Relaxed structures from a DFT study of these cases:
- an N vacancy with added F near the interface of Si3N4 on the polar faces of Al0.25Ga0.75N
- an N vacancy near the interface of Si3N4 on the polar faces of Al0.25Ga0.75N

They can include metastable forms and reference structures, such as a clean host or a free molecule. Learned potentials proposed many of the starting structures, and made any amorphous part.

A periodic cell (Al20FGa55H21N145Si50, charge +2), relaxed in r2SCAN:
292
Lattice="11.4786 0 0 -0.4415 11.4701 0 -0.3003 -0.2072 23.7841" pbc="T T T"
H 7.28 10.315 0.023
N 10.194 1.201 0.475
N 0.04 6.633 0.543
N 9.173 4.41 0.683
N 6.989 1.982 0.785
N 3.832 2.716 0.837
N 0.747 3.524 0.842
N 6.089 5.029 0.77
N 2.125 8.9 0.844
N 10.562 9.682 0.824
N 4.303 11.081 0.778
N 1.635 0.418 0.95
N 8.304 7.372 0.924
N 5.245 8.044 0.914
N 3.1 5.807 0.953
N 7.468 10.423 1.009
Ga 8.74 2.5 1.241
Ga 10.139 7.86 1.334
Al 9.249 10.969 1.314
Ga 6.537 0.279 1.421
Ga 3.36 0.895 1.437
Al 0.403 1.68 1.354
Ga 5.688 3.19 1.398
Ga 10.95 4.874 1.402
Ga 7.834 5.574 1.448
Ga 1.79 7.051 1.374
Al 0.839 10.189 1.413
Ga 2.578 4.098 1.456
Al 4.764 6.272 1.451
Ga 6.987 8.633 1.546
Ga 3.902 9.332 1.495
N 9.229 10.939 3.237
N 0.357 1.757 3.272
N 8.791 2.518 3.255
N 10.965 4.849 3.318
N 10.103 7.844 3.3
N 0.86 10.078 3.328
N 6.529 0.208 3.373
N 3.492 0.956 3.385
N 5.664 3.323 3.359
N 2.577 4.057 3.407
N 7.827 5.55 3.375
N 4.827 6.331 3.376
N 1.735 7.114 3.377
N 3.898 9.322 3.423
N 6.951 8.614 3.458
Ga 1.685 0.448 3.908
Ga 10.098 1.245 3.936
Ga 6.998 2.015 3.924
Ga 9.203 4.288 3.947
Al 3.044 5.83 3.915
Ga 10.547 9.651 3.927
Ga 3.905 2.755 3.981
Ga 0.806 3.519 3.959
Al 6.089 5.058 3.971
Ga -0.032 6.612 3.99
Ga 8.334 7.345 3.977
Al 5.217 8.08 4.011
Al 2.139 8.859 3.991
Ga 7.456 10.437 3.963
Ga 4.345 11.146 4.028
N 3.002 5.845 5.849
N 1.696 0.463 5.891
N 10.1 1.23 5.896
N 6.991 1.96 5.904
N 3.9 2.753 5.93
N 0.778 3.544 5.922
N 9.255 4.302 5.908
N 6.111 5.045 5.864
N 8.34 7.363 5.929
N 5.194 8.132 5.898
N 2.167 8.856 5.9
N 10.538 9.652 5.894
N 7.424 10.458 5.925
N -0.029 6.562 5.956
N 4.372 11.133 5.987
Al 6.549 0.218 6.522
Ga 0.389 1.738 6.546
Ga 8.762 2.5 6.503
Ga 5.672 3.259 6.524
Ga 2.574 4.051 6.508
Al 10.987 4.799 6.511
Ga 7.876 5.556 6.488
Ga 4.777 6.321 6.505
Al 1.73 7.098 6.478
Ga 10.118 7.876 6.528
Ga 6.976 8.649 6.493
Al 3.896 9.371 6.515
Ga 0.839 10.151 6.532
Ga 9.21 10.923 6.528
Ga 3.456 0.967 6.551
N 6.541 0.22 8.436
N 11 4.786 8.42
N 7.832 5.555 8.444
N 1.74 7.099 8.38
N 3.924 9.334 8.414
N 3.426 1.005 8.524
N 0.422 1.697 8.53
N 8.761 2.505 8.457
N 5.637 3.285 8.494
N 2.618 4.007 8.479
N 4.834 6.317 8.476
N 10.113 7.912 8.513
N 6.945 8.631 8.456
N 0.854 10.198 8.525
N 9.21 10.923 8.496
Ga 9.208 4.307 9.009
Al 6.105 5.031 9.037
Ga -0.01 6.585 8.985
Ga 8.299 7.361 8.981
Al 5.217 8.092 9.014
Ga 4.312 11.143 9.05
Ga 10.093 1.244 9.101
Ga 6.984 2.001 9.085
Al 3.905 2.757 9.09
Ga 0.857 3.507 9.113
Ga 3.034 5.808 9.073
Ga 2.159 8.863 9.097
Ga 10.569 9.728 9.143
Ga 7.426 10.418 9.074
Al 1.728 0.461 9.163
N 6.136 5.007 10.947
N 8.347 7.387 10.944
N 5.208 8.089 10.912
N 3.908 2.768 10.999
N 9.211 4.318 10.952
N 2.974 5.836 11.029
N 0.005 6.634 10.952
N 4.265 11.057 10.999
N 1.694 0.454 11.103
N 10.074 1.295 11.055
N 7.047 1.985 11.068
N 0.828 3.49 11.127
N 2.178 8.81 11.078
N 7.431 10.411 11.051
Ga 10.127 7.909 11.313
N 10.555 9.752 11.257
Ga 10.989 4.846 11.495
Ga 7.871 5.603 11.518
Ga 4.785 6.274 11.547
Ga 6.964 8.61 11.534
Ga 6.462 0.175 11.588
Al 8.791 2.577 11.572
Ga 5.673 3.228 11.628
Al 3.926 9.284 11.58
Ga 3.488 0.977 11.7
Al 0.357 1.705 11.655
Al 1.707 7.074 11.657
Ga 2.612 4.052 11.774
Ga 9.115 11.046 11.764
Ga 0.961 10.129 11.872
H 0.223 1.509 13.232
H 3.788 1.15 13.294
N 6.075 -0.004 13.417
N 8.96 2.965 13.381
N 10.834 5.214 13.444
N 6.886 8.277 13.435
N 8.171 5.798 13.457
N 4.99 6.118 13.458
N 1.47 7.138 13.55
F 10.264 7.77 13.545
N 4.03 8.737 13.552
N 5.559 3.157 13.711
N 2.934 4.278 13.652
N 9.008 0.013 13.803
N 1.534 9.82 13.818
H -0.001 4.497 13.867
Si 9.204 4.557 13.941
H 4.265 9.676 13.925
H 6.529 3.385 13.955
Si 8.046 7.297 14.134
Si 5.38 7.643 14.052
Si 4.534 4.652 14.21
Si -0.019 6.706 14.189
H 0.435 2.634 14.293
Si 2.396 8.383 14.335
Si 5.544 1.339 14.422
H 9.307 11 14.366
Si 6.938 11.223 14.486
Si 8.822 1.738 14.567
N 0.533 3.397 14.98
N 7.231 1.417 15.114
Si 2.166 3.884 15.117
Si 0.878 10.611 15.115
N 1.502 0.81 15.376
N 10.652 10.637 15.53
N 9.216 4.341 15.601
N 3.361 2.731 15.698
N 8.477 7.89 15.666
N 4.634 0.455 15.764
N 10.077 1.838 15.77
N 5.687 7.673 15.751
N 6.581 10.203 15.781
N 4.698 4.836 15.936
N -0.374 6.783 15.865
Si 10.616 3.446 16.039
N 2.809 8.051 16.005
Si -0.125 0.8 16.144
Si 3.002 1.175 16.149
H 9.066 5.117 16.235
N 1.937 5.254 16.232
Si 7.014 8.639 16.309
N 1.275 10.017 16.746
Si 4.527 3.343 16.839
Si 9.815 7.584 16.757
Si 4.366 7.93 16.77
Si 5.253 10.882 16.79
H 6.418 2.074 16.928
Si 0.505 5.722 17.042
Si 3.434 5.394 17.051
Si -0.373 10.199 17.159
N 4.241 9.578 17.388
N 11.072 4.199 17.474
Si 2.502 9.173 17.468
N 5.682 2.364 17.577
H 6.81 6.039 17.675
N 2.573 1.356 17.79
N 10.282 8.913 17.78
N -0.159 0.313 17.86
N 9.389 6.425 17.918
N 6.841 0.127 18.031
N 3.473 4.004 18.042
N 4.048 6.698 17.951
N 7.091 8.771 18.004
H 2.027 0.618 18.208
N 0.597 6.748 18.439
H 8.716 2.136 18.554
Si 7.917 5.984 18.645
Si 7.363 10.372 18.744
Si 2.662 2.733 18.8
Si 10.053 3.875 18.927
Si 5.896 1.284 19.019
N 9.637 2.2 18.979
N 8.351 4.426 19.194
Si 10.558 6.505 19.227
N 2.097 8.848 19.189
Si 10.355 0.681 19.291
N 8.972 10.668 19.356
Si 10.096 9.293 19.502
Si 6.495 8.124 19.581
Si 4.269 6.273 19.684
N 4.968 -0.067 19.807
N 1.293 3.028 19.829
Si 1.598 7.269 19.807
N 10.926 4.975 19.931
N 3.82 2.296 19.964
N 5.418 4.901 20.011
N 2.556 5.859 20.126
N 7.494 6.859 20.091
N 4.886 7.923 20.119
N 6.399 2.478 20.231
N 9.886 7.763 20.158
N 6.632 9.754 20.171
Si 7.107 4.046 20.302
N 2.132 0.321 20.363
N -0.038 9.888 20.442
Si 1.71 10.066 20.441
Si 1.123 4.652 20.482
Si 4.891 3.37 20.616
Si 3.766 0.739 20.654
Si 4.771 9.738 20.662
Si 1.119 1.595 20.918
N 10.981 0.931 21.001
H -0.4 10.701 20.96
Si 8.689 7.368 21.327
N 0.694 7.369 21.411
H 0.153 8.233 21.373
N 3.129 9.878 21.53
Si 7.253 10.095 21.776
N 8.36 0.282 22.012
N 7.343 4.327 22.036
N 0.768 4.831 22.188
N 9.543 6.03 22.215
N 8.201 8.745 22.168
H 7.554 0.83 22.341
N 4.066 0.944 22.33
N 4.501 3.65 22.268
N 5.522 10.147 22.26
Si 9.798 1.256 22.383
N 1.662 2.297 22.4
N 10.103 3.036 22.378
H 5.463 6.142 22.393
Si -0.167 6.244 22.51
Si 8.953 4.404 22.694
Si 5.758 4.754 22.802
Si 4.044 10.83 22.816
Si 3.418 2.414 22.903
Si 0.364 3.35 22.904
H 1.901 8.674 23.606
H 10.212 9.452 23.583
H 7.945 7.321 23.697
H 4.976 7.896 23.677

A periodic cell (Al20FGa55H21N145Si50, charge +1, net moment 1 μB), relaxed in r2SCAN:
292
Lattice="11.4786 0 0 -0.4415 11.4701 0 -0.3003 -0.2072 23.7841" pbc="T T T"
H 7.265 10.321 0.014
N 10.191 1.198 0.473
N 0.036 6.629 0.542
N 9.171 4.407 0.679
N 6.986 1.98 0.782
N 3.829 2.713 0.834
N 0.745 3.519 0.839
N 6.086 5.026 0.767
N 2.118 8.897 0.84
N 10.555 9.679 0.819
N 4.302 11.075 0.771
N 1.629 0.415 0.945
N 3.094 5.803 0.947
N 8.298 7.37 0.916
N 5.237 8.04 0.909
N 7.462 10.421 1
Ga 8.736 2.497 1.239
Ga 10.133 7.856 1.33
Al 9.243 10.967 1.31
Ga 6.532 0.277 1.42
Ga 3.354 0.89 1.432
Al 0.398 1.677 1.354
Ga 5.684 3.188 1.395
Ga 10.947 4.87 1.4
Ga 7.831 5.571 1.444
Al 4.757 6.268 1.447
Ga 1.785 7.048 1.374
Al 0.832 10.186 1.411
Ga 2.573 4.094 1.456
Ga 6.98 8.631 1.538
Ga 3.894 9.329 1.492
N 9.218 10.937 3.231
N 0.348 1.755 3.272
N 8.782 2.516 3.252
N 10.956 4.846 3.313
N 10.093 7.842 3.293
N 0.849 10.076 3.324
N 6.518 0.206 3.369
N 3.481 0.953 3.381
N 5.653 3.32 3.355
N 2.566 4.055 3.406
N 7.817 5.547 3.369
N 4.814 6.328 3.372
N 1.725 7.112 3.373
N 6.939 8.613 3.449
N 3.885 9.321 3.419
Ga 1.674 0.445 3.914
Ga 10.088 1.242 3.939
Ga 6.989 2.014 3.925
Ga 9.194 4.286 3.949
Al 3.03 5.829 3.921
Ga 10.536 9.649 3.928
Ga 3.893 2.752 3.982
Ga 0.794 3.518 3.964
Al 6.077 5.056 3.968
Ga -0.043 6.609 3.991
Ga 8.322 7.343 3.974
Al 5.205 8.079 4.007
Al 2.125 8.856 3.994
Ga 7.446 10.435 3.963
Ga 4.334 11.144 4.028
N 1.679 0.46 5.894
N 10.085 1.228 5.897
N 6.977 1.96 5.901
N 3.883 2.75 5.928
N 0.76 3.546 5.925
N 9.244 4.302 5.905
N 6.093 5.042 5.856
N 2.982 5.846 5.852
N -0.045 6.561 5.948
N 8.322 7.362 5.918
N 5.175 8.131 5.89
N 2.147 8.853 5.902
N 10.522 9.652 5.886
N 7.41 10.459 5.92
N 4.356 11.131 5.983
Al 6.534 0.217 6.524
Ga 8.75 2.5 6.508
Ga 5.656 3.258 6.527
Ga 2.557 4.05 6.516
Al 10.972 4.807 6.525
Ga 7.859 5.554 6.486
Ga 4.76 6.319 6.505
Al 1.705 7.097 6.494
Ga 10.101 7.875 6.53
Ga 6.959 8.649 6.49
Al 3.877 9.369 6.516
Ga 0.816 10.147 6.548
Ga 9.198 10.919 6.539
Ga 3.439 0.964 6.557
Ga 0.372 1.739 6.556
N 6.521 0.223 8.433
N 10.983 4.804 8.434
N 7.81 5.549 8.43
N 1.704 7.098 8.396
N 6.919 8.634 8.441
N 3.899 9.335 8.409
N 3.404 1 8.526
N 0.403 1.703 8.535
N 8.746 2.507 8.457
N 5.616 3.283 8.491
N 2.597 4.004 8.481
N 4.811 6.314 8.468
N 10.085 7.913 8.49
N 0.824 10.192 8.535
N 9.197 10.919 8.501
Ga 9.19 4.314 9.02
Al 6.086 5.031 9.039
Ga -0.056 6.615 9.045
Ga 8.28 7.361 8.974
Al 5.193 8.091 9.01
Ga 10.074 1.242 9.11
Ga 6.969 2.003 9.089
Al 3.884 2.753 9.095
Ga 0.832 3.517 9.128
Ga 3.008 5.809 9.077
Ga 2.137 8.862 9.111
Ga 7.408 10.417 9.073
Ga 4.294 11.139 9.057
Al 1.702 0.456 9.171
Ga 10.538 9.699 9.186
N 6.107 5.001 10.941
N 8.277 7.379 10.896
N 5.168 8.086 10.897
N 3.887 2.759 10.998
N 9.194 4.329 10.953
N 2.949 5.831 11.024
N -0.053 6.685 11.009
N 7.409 10.419 11.039
N 4.248 11.056 11.003
N 1.666 0.45 11.104
N 10.053 1.304 11.059
N 7.035 1.991 11.068
N 0.804 3.502 11.139
N 2.161 8.81 11.088
N 10.522 9.746 11.266
Ga 10.967 4.876 11.521
Ga 7.839 5.608 11.541
Ga 10.001 7.917 11.545
Ga 6.922 8.616 11.528
Ga 6.447 0.18 11.587
Al 8.78 2.595 11.583
Ga 5.652 3.226 11.624
Ga 4.762 6.274 11.551
Al 3.91 9.28 11.596
Ga 3.461 0.969 11.711
Al 0.336 1.71 11.659
Al 1.692 7.073 11.678
Ga 2.597 4.051 11.78
Ga 9.096 11.046 11.764
Ga 0.933 10.116 11.88
H 0.21 1.515 13.238
H 3.721 1.127 13.293
N 6.083 0.021 13.42
N 8.96 2.998 13.391
N 6.84 8.325 13.415
N 10.841 5.263 13.47
N 8.134 5.832 13.456
N 4.988 6.108 13.454
N 1.623 7.057 13.582
N 4.057 8.735 13.561
N 5.568 3.149 13.715
N 2.949 4.247 13.654
F 10.711 7.99 13.697
N 9.015 0.025 13.795
N 1.554 9.795 13.823
H 6.542 3.389 13.935
H -0.015 4.524 13.881
Si 9.177 4.615 13.949
Si 8.236 7.484 13.911
H 4.312 9.669 13.93
Si 5.415 7.624 14.054
Si 4.545 4.646 14.208
Si 0.11 6.708 14.236
H 0.435 2.649 14.283
Si 2.451 8.369 14.335
H 9.317 11.009 14.35
Si 5.581 1.353 14.444
Si 6.95 11.216 14.48
Si 8.834 1.754 14.562
N 0.542 3.401 14.981
N 7.252 1.415 15.129
Si 2.18 3.873 15.12
Si 0.899 10.6 15.111
N 1.525 0.805 15.37
N 10.672 10.642 15.525
N 9.223 4.358 15.608
N 8.524 7.917 15.605
N 3.378 2.725 15.709
N 4.657 0.456 15.772
N 10.091 1.842 15.765
N 5.707 7.66 15.756
N 6.599 10.194 15.775
N 4.713 4.828 15.937
N -0.319 6.756 15.898
Si 10.62 3.456 16.031
N 2.834 8.05 16.022
Si -0.106 0.804 16.132
Si 3.022 1.167 16.151
H 9.077 5.132 16.243
N 1.956 5.236 16.245
Si 7.061 8.61 16.266
Si 9.829 7.583 16.714
N 1.296 10.022 16.75
Si 4.544 3.339 16.843
Si 4.398 7.93 16.774
Si 5.277 10.868 16.783
H 6.434 2.071 16.927
Si 3.456 5.392 17.05
Si 0.525 5.705 17.059
Si -0.357 10.199 17.151
N 4.263 9.578 17.401
N 11.083 4.182 17.481
Si 2.522 9.167 17.462
N 5.703 2.363 17.581
H 6.817 6.033 17.666
N 2.587 1.352 17.792
N 10.311 8.904 17.771
N -0.147 0.315 17.854
N 9.401 6.432 17.899
N 6.865 0.123 18.027
N 4.071 6.692 17.955
N 7.114 8.762 17.982
N 3.494 4.002 18.05
H 2.036 0.616 18.206
H 8.734 2.125 18.523
N 0.617 6.73 18.459
Si 7.932 5.984 18.626
Si 7.384 10.357 18.725
Si 2.672 2.732 18.798
Si 10.059 3.867 18.924
Si 5.924 1.276 19.013
N 9.637 2.191 18.986
N 8.359 4.425 19.185
Si 10.563 6.5 19.213
N 2.113 8.841 19.189
Si 10.366 0.675 19.282
N 8.989 10.658 19.349
Si 10.116 9.283 19.483
Si 6.51 8.12 19.557
Si 4.282 6.271 19.683
N 4.984 -0.063 19.806
N 1.297 3.025 19.825
Si 1.611 7.264 19.814
N 10.924 4.971 19.932
N 3.816 2.301 19.977
N 5.429 4.898 20.016
N 2.572 5.857 20.138
N 7.506 6.854 20.078
N 4.903 7.92 20.116
N 6.408 2.477 20.23
N 9.9 7.758 20.153
N 6.646 9.748 20.156
Si 7.112 4.05 20.292
N 2.144 0.316 20.363
N -0.024 9.881 20.434
Si 1.723 10.061 20.433
Si 1.125 4.649 20.477
Si 3.778 0.739 20.65
Si 4.9 3.366 20.615
Si 4.787 9.734 20.651
Si 1.128 1.591 20.912
N 10.99 0.927 20.997
H -0.39 10.69 20.955
Si 8.697 7.363 21.314
N 0.705 7.369 21.424
H 0.162 8.232 21.378
N 3.143 9.875 21.523
Si 7.265 10.087 21.762
N 8.37 0.276 22.003
N 7.348 4.326 22.031
N 0.771 4.827 22.186
N 9.547 6.027 22.212
N 8.21 8.738 22.161
H 7.562 0.821 22.328
N 4.074 0.94 22.328
N 4.509 3.645 22.268
N 5.536 10.144 22.251
Si 9.805 1.252 22.374
N 1.667 2.293 22.397
N 10.106 3.032 22.375
H 5.47 6.142 22.392
Si -0.164 6.241 22.507
Si 8.957 4.402 22.689
Si 5.763 4.752 22.798
Si 4.054 10.824 22.807
Si 3.423 2.41 22.898
Si 0.367 3.346 22.9
H 1.891 8.669 23.602
H 10.204 9.448 23.579
H 7.943 7.318 23.688
H 4.965 7.891 23.671

A periodic cell (Al20FGa55H21N145Si50, charge +1, net moment 1 μB), relaxed in r2SCAN:
292
Lattice="11.4786 0 0 -0.4415 11.4701 0 -0.3003 -0.2072 23.7841" pbc="T T T"
H 7.276 10.311 0.018
N 10.195 1.196 0.471
N 0.039 6.629 0.541
N 9.173 4.405 0.681
N 6.989 1.977 0.777
N 3.83 2.711 0.837
N 0.747 3.519 0.84
N 6.09 5.024 0.77
N 2.125 8.894 0.839
N 10.562 9.677 0.819
N 4.303 11.075 0.776
N 1.635 0.412 0.94
N 3.1 5.802 0.943
N 8.304 7.367 0.92
N 5.244 8.038 0.909
N 7.468 10.418 1.003
Ga 8.737 2.496 1.243
Ga 10.139 7.855 1.334
Al 9.249 10.963 1.312
Ga 6.537 0.275 1.421
Ga 3.358 0.889 1.437
Al 0.405 1.674 1.353
Ga 5.688 3.184 1.398
Ga 10.95 4.869 1.403
Ga 7.835 5.57 1.449
Ga 1.791 7.045 1.374
Al 0.839 10.184 1.41
Ga 2.579 4.095 1.457
Al 4.762 6.266 1.45
Ga 6.986 8.628 1.543
Ga 3.901 9.325 1.494
N 9.228 10.933 3.229
N 0.358 1.751 3.268
N 8.79 2.512 3.25
N 10.965 4.842 3.314
N 10.103 7.839 3.294
N 0.861 10.072 3.322
N 6.529 0.203 3.368
N 3.492 0.95 3.382
N 5.664 3.317 3.355
N 2.577 4.052 3.404
N 7.827 5.544 3.371
N 4.825 6.324 3.372
N 1.736 7.108 3.372
N 3.898 9.316 3.419
N 6.95 8.609 3.452
Ga 1.685 0.442 3.915
Ga 10.098 1.238 3.937
Ga 6.998 2.009 3.93
Al 3.043 5.824 3.922
Ga 10.547 9.646 3.928
Ga 3.905 2.749 3.983
Ga 0.806 3.513 3.962
Ga 9.203 4.281 3.951
Al 6.088 5.052 3.972
Ga -0.032 6.606 3.991
Ga 8.333 7.34 3.978
Al 5.217 8.074 4.011
Al 2.138 8.852 3.992
Ga 7.456 10.431 3.965
Ga 4.346 11.14 4.03
N 3.002 5.838 5.849
N 1.696 0.456 5.889
N 10.098 1.223 5.89
N 6.991 1.954 5.902
N 3.901 2.745 5.927
N 0.777 3.539 5.919
N 9.255 4.295 5.904
N 6.111 5.037 5.859
N -0.029 6.555 5.948
N 8.339 7.357 5.921
N 5.194 8.124 5.893
N 2.166 8.847 5.896
N 10.536 9.648 5.884
N 7.424 10.453 5.918
N 4.373 11.125 5.983
Al 6.55 0.21 6.53
Ga 8.764 2.492 6.512
Ga 5.674 3.253 6.532
Ga 2.574 4.043 6.514
Al 10.986 4.796 6.517
Ga 7.876 5.551 6.493
Ga 4.779 6.313 6.511
Al 1.726 7.09 6.486
Ga 10.117 7.871 6.532
Ga 6.976 8.645 6.499
Al 3.896 9.363 6.517
Ga 0.835 10.142 6.538
Ga 9.21 10.915 6.538
Ga 3.457 0.959 6.555
Ga 0.385 1.731 6.551
N 6.542 0.213 8.436
N 11 4.785 8.421
N 7.833 5.549 8.436
N 1.734 7.087 8.383
N 6.943 8.628 8.449
N 3.923 9.326 8.409
N 3.428 0.997 8.52
N 0.417 1.692 8.523
N 8.762 2.496 8.458
N 5.639 3.279 8.495
N 2.619 3.996 8.477
N 4.835 6.307 8.474
N 10.113 7.908 8.493
N 0.852 10.187 8.515
N 9.21 10.916 8.492
Ga 9.207 4.301 9.019
Al 6.113 5.025 9.049
Ga -0.025 6.59 9.008
Ga 8.304 7.36 8.988
Al 5.218 8.085 9.017
Ga 10.089 1.23 9.123
Ga 6.986 1.991 9.097
Al 3.907 2.748 9.098
Ga 0.854 3.502 9.117
Ga 3.034 5.799 9.078
Ga 2.159 8.854 9.097
Ga 7.431 10.412 9.097
Ga 4.315 11.133 9.061
Al 1.723 0.451 9.152
Ga 10.563 9.716 9.171
N 9.21 4.313 10.949
N 8.341 7.394 10.916
N 5.198 8.075 10.906
N 3.912 2.755 11
N 6.149 5 10.956
N 2.979 5.819 11.027
N -0.003 6.633 10.972
N 4.263 11.046 11.002
N 1.684 0.443 11.074
N 10.074 1.291 11.064
N 7.047 1.978 11.072
N 0.834 3.48 11.117
N 2.182 8.795 11.074
N 7.428 10.41 11.057
N 10.56 9.757 11.218
Ga 10.111 7.915 11.421
Ga 10.988 4.834 11.506
Ga 7.889 5.622 11.542
Ga 6.953 8.611 11.544
Ga 6.463 0.169 11.613
Al 0.357 1.694 11.643
Al 8.793 2.574 11.589
Ga 5.676 3.218 11.632
Ga 4.792 6.261 11.553
Al 3.927 9.271 11.589
Ga 3.469 0.958 11.709
Al 1.713 7.057 11.664
Ga 2.614 4.036 11.777
Ga 0.945 10.114 11.823
Ga 9.1 11.053 11.866
H 0.263 1.517 13.23
H 3.604 1.094 13.282
F 9.358 8.489 13.313
N 6.039 0.005 13.438
N 8.947 2.988 13.392
N 10.878 5.15 13.447
N 8.264 5.9 13.443
N 6.829 8.285 13.435
N 4.993 6.085 13.461
N 1.56 7.063 13.561
N 4.033 8.71 13.562
N 8.973 0.049 13.739
N 5.564 3.136 13.734
N 2.934 4.247 13.661
N 1.522 9.774 13.805
H 0.036 4.439 13.854
Si 9.207 4.594 13.938
H 4.288 9.647 13.928
H 6.537 3.379 13.955
Si 8.21 7.495 14.006
Si -0.01 6.717 14.143
Si 5.396 7.607 14.059
Si 4.535 4.63 14.216
H 0.445 2.619 14.311
Si 2.417 8.344 14.326
Si 6.976 11.203 14.443
Si 5.629 1.344 14.472
Si 8.847 1.673 14.502
N 0.551 3.347 15.034
H 9.829 10.549 14.96
Si 2.17 3.877 15.131
Si 0.935 10.593 15.096
N 7.263 1.4 15.15
N 1.529 0.779 15.399
N 10.677 10.657 15.532
N 9.212 4.361 15.602
N 3.365 2.732 15.722
N 8.48 7.907 15.672
N 4.655 0.466 15.786
N 10.081 1.828 15.764
N 5.678 7.656 15.765
N 6.587 10.193 15.769
N 4.698 4.833 15.946
N -0.363 6.771 15.867
Si 10.592 3.45 16.033
N 2.803 8.052 16.02
Si -0.076 0.873 16.164
Si 3.04 1.173 16.163
N 1.94 5.242 16.248
H 9.086 5.15 16.221
Si 7.018 8.618 16.291
Si 9.809 7.568 16.73
N 1.253 10.005 16.734
Si 4.369 7.932 16.774
Si 5.275 10.871 16.774
H 6.429 2.078 16.93
Si 4.537 3.347 16.851
Si 0.5 5.72 17.035
Si 3.437 5.394 17.056
Si -0.365 10.2 17.204
N 4.235 9.586 17.389
N 11.061 4.192 17.477
Si 2.5 9.168 17.455
N 5.698 2.372 17.587
H 6.802 6.037 17.678
N 2.58 1.356 17.797
N 10.271 8.915 17.775
N -0.151 0.32 17.856
N 9.387 6.43 17.921
N 6.851 0.123 18.032
N 4.045 6.699 17.96
N 7.081 8.768 18.001
N 3.484 4.007 18.059
H 2.084 0.602 18.246
N 0.595 6.743 18.445
H 8.751 2.123 18.466
Si 7.915 5.985 18.64
Si 7.362 10.362 18.735
Si 2.664 2.738 18.804
Si 10.048 3.875 18.921
Si 5.913 1.279 19.015
N 9.629 2.195 18.976
N 8.348 4.426 19.194
Si 10.554 6.501 19.222
N 2.09 8.851 19.182
Si 10.348 0.684 19.296
N 8.974 10.667 19.351
Si 10.089 9.286 19.502
Si 6.494 8.123 19.573
Si 4.267 6.273 19.685
N 4.972 -0.062 19.809
N 1.286 3.028 19.826
Si 1.594 7.267 19.803
N 10.918 4.973 19.933
N 3.804 2.302 19.985
N 5.417 4.901 20.019
N 2.554 5.86 20.132
N 7.492 6.858 20.091
N 4.886 7.923 20.123
N 6.395 2.476 20.236
N 9.888 7.76 20.161
N 6.635 9.752 20.17
Si 7.104 4.045 20.3
N 2.133 0.317 20.363
N -0.04 9.89 20.43
Si 1.711 10.063 20.438
Si 1.116 4.652 20.478
Si 4.889 3.369 20.619
Si 3.769 0.74 20.656
Si 4.775 9.738 20.657
Si 1.121 1.597 20.914
H -0.401 10.703 20.949
N 10.981 0.933 20.996
Si 8.686 7.365 21.324
N 0.694 7.372 21.416
H 0.148 8.231 21.376
N 3.13 9.876 21.526
Si 7.253 10.092 21.773
N 8.361 0.281 22.008
N 7.344 4.324 22.035
N 0.766 4.829 22.187
N 9.542 6.028 22.216
N 8.205 8.745 22.166
H 7.555 0.829 22.333
N 4.065 0.939 22.333
N 4.503 3.647 22.273
N 5.523 10.145 22.258
Si 9.797 1.254 22.384
N 1.662 2.295 22.397
N 10.103 3.033 22.376
H 5.466 6.139 22.396
Si -0.169 6.242 22.51
Si 8.953 4.402 22.693
Si 5.76 4.75 22.804
Si 4.044 10.825 22.814
Si 3.419 2.411 22.903
Si 0.364 3.348 22.903
H 1.9 8.666 23.601
H 10.211 9.445 23.578
H 7.946 7.313 23.693
H 4.973 7.889 23.672
